Calculated properties

r2SCAN meta-GGA run on Cl at an interstitial site in amorphous In-Zn oxide (In:Zn = 1:5 at. ratio), charge -1, as a chloride ion, with Cl bonded to Zn at 2.44 Å, Zn at 2.57 Å, Zn at 2.76 Å, In at 2.76 Å (remark: a learned potential made the glass) finished: highest harmonic wavenumber of the defect's atoms, with the host held = 242 cm-1, Bader charge of that Cl = -0.69 e
r2SCAN meta-GGA run on O-site F dopant in a-In2O3, +1 charge state, F as fluoride coordinated to three In atoms at 2.17, 2.41 and 2.60 Å (remark: a learned potential made the glass) finished: highest harmonic wavenumber of the defect's atoms, with the host held = 328 cm-1, Bader charge of that F = -0.80 e
r2SCAN meta-GGA run on Cl interstitial in amorphous In-Ga-Zn-O (In:Ga:Zn = 3:1:1), charge -1, as a chloride ion, with Cl bonded to Ga at 2.47 Å, In at 2.68 Å, In at 2.92 Å (remark: a learned potential made the glass) finished: highest harmonic wavenumber of the defect's atoms, with the host held = 234 cm-1, Bader charge of that Cl = -0.68 e
r2SCAN meta-GGA run on F interstitial in amorphous In-Ga-Zn-O (In:Ga:Zn = 1:4:1), charge state -1, fluoride ion, bond lengths F–Ga 1.83 Å and F–Zn 2.46 Å (remark: a learned potential made the glass) finished: highest harmonic wavenumber of the defect's atoms, with the host held = 498 cm-1, Bader charge of that F = -0.80 e
r2SCAN meta-GGA run on F interstitial in amorphous In-Ga-Zn-O (In:Ga:Zn = 5:1:6), fluorine incorporated as fluoride, bridging two zinc atoms at 1.95 and 1.97 Å, defect charge -1 (remark: a learned potential made the glass) finished: highest harmonic wavenumber of the defect's atoms, with the host held = 423 cm-1, Bader charge of that F = -0.79 e
r2SCAN meta-GGA run on O_i in amorphous InGaZnO4 generated with a cooling rate of 270 K/ps, charge -2, as an oxide ion, with O bonded to Zn at 1.97 Å, Zn at 2.04 Å, In at 2.11 Å, In at 2.20 Å (remark: a learned potential made the glass) finished: highest harmonic wavenumber of the defect's atoms, with the host held = 579 cm-1, Bader charge of that O = -1.30 e
r2SCAN meta-GGA run on substitutional F on the O site in amorphous Ga-Zn-O (Ga:Zn = 1:2), charge -1, as a fluoride ion, with two electrons trapped near it, with F bonded to Ga at 1.85 Å, Zn at 2.22 Å, Zn at 2.40 Å (remark: a learned potential made the glass) finished: highest harmonic wavenumber of the defect's atoms, with the host held = 463 cm-1, Bader charge of that F = -0.80 e
r2SCAN meta-GGA run on one added water molecule (whole or as two hydroxyls) in amorphous In-Ga-Zn oxide (In:Ga:Zn = 1:1:2), charge 0, as two hydroxyls, with O bonded to Zn at 2.06 Å, Zn at 2.08 Å, In at 2.18 Å, and O bonded to Ga at 1.90 Å, Zn at 2.07 Å (remark: a learned potential made the glass) finished: highest harmonic wavenumber of the defect's atoms, with the host held = 3638 cm-1, mean Bader charge of that O = -1.27 e